## RuO2 in P42/mnm, +3% biaxial strain in the (110) plane
LDA results
calculated band gap: 0.00 eV
measured: unstrained RuO2 (rutile, P42/mnm): band gap = 0 eV (metallic, no gap)

## In2AlGaN2Sb2 in Pm
r2SCAN+D4 results
calculated band gap: 0.00 eV

## Ba3SrAg4P2As2 in Cm, no. 8
HSE06 results
calculated band gap: 0.76 eV

## Hf4SnC2Se in P-6m2, no. 187
HSE06 results
calculated band gap: 0.00 eV

## MgHg3Te4 in P-43m, no. 215
GW (G0W0@r2SCAN) results
calculated band gap: 0.63 eV

## Ba4Zn2Sb3P in Cm, no. 8
PBEsol0 results
calculated band gap: 1.51 eV

## IrRh in I41/amd, no. 141
HSE06 results
calculated band gap: 0.00 eV

## TiHfNbIr in F-43m, no. 216
HISS results
calculated band gap: 0.00 eV

## Cs2HfBrI5 in I4mm, no. 107
HSE06 results
calculated band gap: 3.12 eV

## γ-indium monoselenide in R3m, no. 160, pressurized to 4.5 GPa
B1WC results
calculated band gap: 1.28 eV
measured: InSe (rhombohedral, R3m) at ambient pressure: band gap = 1.32 eV (indirect)

## MoZn2Al in P4/mmm, no. 123, +1.5% shear deformation between [100] and [001]
HISS results
calculated band gap: 0.00 eV

## SnTiSSe3 in P3m1, no. 156
BEEF-vdW results
calculated band gap: 0.00 eV

## K3GeSe3 in C2/m
PBEsol results
calculated band gap: 1.87 eV

## Hf2Zr2Co4ZnCd in C2, no. 5
HISS+SOC results
calculated band gap: 0.00 eV

## silver phosphate in I-42m, no. 121
r2SCAN results
calculated band gap: 0.45 eV

## Zn3CdSSe2Te in Pm, no. 6
LC-ωPBE results
calculated band gap: 6.21 eV

## Ti2NiAl3 in R-3m, no. 166
HSE06 results
calculated band gap: 0.00 eV

## Pb3S2Se in P-3m1
HSE06 results
calculated band gap: 0.71 eV

## TiMoP2 in P-3m1, no. 164
HSE06 results
calculated band gap: 0.00 eV

## wurtzite zinc selenide in P63mc, no. 186, uniaxial strain ∥ [1-100]: +3%, transverse dimensions constant
LDA results
calculated band gap: 0.93 eV
measured: unstrained ZnSe (wurtzite, P63mc): band gap = 2.79 eV (300 K, direct, light polarized normal to c, photoconductivity)

## scheelite-type strontium molybdate in I41/a, no. 88
HSE06 results
calculated band gap: 5.26 eV

## silver aluminum sulfide in P3m1, no. 156
DD-RSH-CAM results
calculated band gap: 3.07 eV
measured: AgAlS2 (chalcopyrite, I-42d): band gap = 3.13 eV

## ScMnPb in P63/mmc, no. 194
HISS results
calculated band gap: 0.00 eV

## Ti2TaGe in Fm-3m, no. 225, at the lattice parameters of Ti2TaSn
HSE06 results
calculated band gap: 0.00 eV

## strontium hafnate in Cmcm, no. 63
TPSSh results
calculated band gap: 4.96 eV
measured: SrHfO3 (cubic perovskite, Pm-3m): band gap = 6.1 eV

## LiCo2GaO4 in I-42m, no. 121
r2SCAN results
calculated band gap: 1.07 eV

## Au2HgSiS2Se2 in C2, no. 5
DD-RSH-CAM+SOC results
calculated band gap: 2.53 eV

## zinc tin phosphide in P-4m2, no. 115, biaxial ε_∥ = -2%, (001) plane
HSE06 results
calculated band gap: 1.37 eV
measured: ZnSnP2 (chalcopyrite, I-42d): band gap = 1.45 eV (300 K, direct, undoped)

## Rb2PtSe2 in Immm, no. 71, at the lattice parameters of Rb2PtS2
MGGAC results
calculated band gap: 1.82 eV

## Y2ScInN4 in P4/mmm
HSE06 results
calculated band gap: 0.66 eV

## V6PtCd in Pm-3
r2SCAN results
calculated band gap: 0.00 eV

## ScGa2AlN4 in Pmm2, no. 25, uniaxial strain ∥ [100]: +3%, transverse dimensions constant
HSE12s results
calculated band gap: 3.73 eV